MgZnSi (P63/mmc); DFT (r2SCAN); formation energy -0.01 eV per atom
NiTi (P31m), +2% uniaxial strain along [0001]; TASK; calculated band gap 0.00 eV [measured: unstrained NiTi (phase not stated): band gap = 0 eV (metallic, no gap)]
C3 Ta2 W2 (C2/m); BLYP; density of states within about 0.2 eV of the Fermi level 0.330 states/eV per atom
Al1 As6 Ga1 In4 (Cm); DFT (r2SCAN); lattice constant a 18.41 Å; lattice constant b 4.211 Å; lattice constant c 8.423 Å; density 5.254 g/cm³; mean distance to the nearest neighbour 2.558 Å; β of the conventional cell 103.2 °
Al1 Fe1 Mn1 Mo1 (F-43m); PET-OMat-S (machine-learned potential); bulk modulus 229 GPa
O7 Sn2 Ta2 (C2/m), under biaxial strain of +1% in the (001) plane; DFT (r2SCAN); longest distance from Ta to its first shell of neighbours 1.956 Å; strain normal to the (001) plane -1.044 %
Au1 H6 Li1 Rb2 (I4/mmm), uniaxially strained by +1% along [100], zero transverse strain; DFT-PBEsol (remark: doubtful); hole mass (harmonic mean over directions) 0.770 m_e
CaCrO4 (Imma); r²SCANh; median energy of the optical transitions 7.091 eV
Co1 Cu2 Hf2 Ir1 Sc2 (P-4m2), +4.5% equibiaxial strain in (100), other strain components zero; DFT (r2SCAN); mean distance to the nearest neighbour 2.797 Å; shortest distance from Hf to its first shell of neighbours 2.774 Å; longest distance from Hf to its first shell of neighbours 3.431 Å
Ge1 Pd1 S2 Se1 (C2/m); HLE17; mean electron effective mass 0.52 electron masses
scandium dioxide (ScO2) (P42/mnm); DFT (LDA); volume 12.1 Å³ per atom
Al2 As3 In2 P1 (Cmm2), under biaxial strain of -3% in the (001) plane; hybrid DFT (HSE06); calculated band gap 1.69 eV
BaSe (P63/mmc); DFT (r2SCAN); calculated band gap 2.70 eV [measured: BaSe (NaCl type, Fm-3m): band gap = 3.42 eV (single crystal, 2 K, indirect, X conduction band to Γ valence band)]
Co2 Fe1 Ru1 Y4 (Pm); hybrid DFT (HSE06) (remark: doubtful: the cells may be in different spin or electronic states, so their differences needn't come from the stated change); density of states within about 0.2 eV of the Fermi level 0.588 states/eV per atom; spin polarisation near the Fermi level -16.49 %; largest spin moment on one atom 3.038 μB
Ag1 Cd1 Cu1 Si1 Te4 (I-4), under biaxial strain of -0.8% in the (001) plane; DFT (r2SCAN); energy relative to the unstrained cell 0.669 meV/atom; mean in-plane stress, positive in tension -0.442 GPa
C2 Ga1 Se1 Ti4 (P-6m2); DFT (LDA) (remark: doubtful: it includes the strain energy of another functional's geometry); formation energy -1.00 eV per atom
Mo1 N5 Zr5 (C2/m); PET-OMAD-S (machine-learned potential); bulk modulus 215 GPa
Hf1 Mo2 O8 Ti1 (P2/m); WC (remark: doubtful: it includes the strain energy of another functional's geometry); formation energy -2.51 eV per atom
Pt7 Ta1 (Fm-3m); GFN1-xTB (tight binding); shear modulus (Hill average) 30.43 GPa; Young's modulus (Hill average) 86.94 GPa; elastic constant C11 237.1 GPa; elastic constant C12 186.2 GPa; elastic constant C44 34.32 GPa; Poisson's ratio (Hill average) 0.429
Ca1 Ga1 Pt2 Sn1 (P4/nmm); WC; formation energy -0.79 eV per atom
selenium (Se) (C2/c), under biaxial strain of +1% in the (001) plane; rev-vdW-DF2; mean electron effective mass 0.67 electron masses
Se1 Si2 Sn4 Te1 (P-6m2); DFT (LDA); calculated band gap 0.00 eV
Al4 Ni3 Ru1 (P4/mmm); DFT-PBEsol; bulk modulus 185 GPa
Pd4AuCuSn4 (Pm), +1.2% uniaxial strain along [010]; DFT (r2SCAN); longest distance from Pd to its first shell of neighbours 3.065 Å; mean transverse strain -0.412 %
chromium diarsenide (CrAs2) (Pa-3); DFT-PBEsol; volume 17.9 Å³ per atom
Ag3 Au1 K4 S8 Zr2 (C2), ε_[001] = +1.6%, uniaxial; hybrid DFT (HSE06); calculated smallest direct gap 2.612 eV
lanthanum titanium trioxide (LaTiO3) (P63/mmc); DFT-PBEsol; density 5.586 g/cm³; mean distance to the nearest neighbour 2.045 Å; lattice constant a 3.723 Å; lattice constant c 11.63 Å; mean distance from the La site to its 6 nearest neighbours 2.373 Å
Hf1 Ni3 Pd1 Sb4 Zr2 (Pm); hybrid DFT (HSE06) (remark: doubtful: it includes the strain energy of another functional's geometry); formation energy -0.70 eV per atom
SrPd2In (Pmmn); TASK; density of states within about 0.2 eV of the Fermi level 0.312 states/eV per atom
SrFeSn2Ge (I4mm); DFT-PBEsol; elastic constant C13 49.45 GPa; elastic constant C33 107.9 GPa; elastic constant C44 23.67 GPa; largest spin moment on one atom 0.735 μB; Poisson's ratio (Hill average) 0.324; longitudinal speed of sound in a polycrystal 3.828 km/s
PbCd2SeTe2 (I4/mmm); MACE-MPA-0 (machine-learned potential); bulk modulus 43 GPa
Co2 Ni1 Ti3 (C2/c), ε_[001] = -2.25%, uniaxial; TASK; density of states within about 0.4 eV of the Fermi level 0.532 states/eV per atom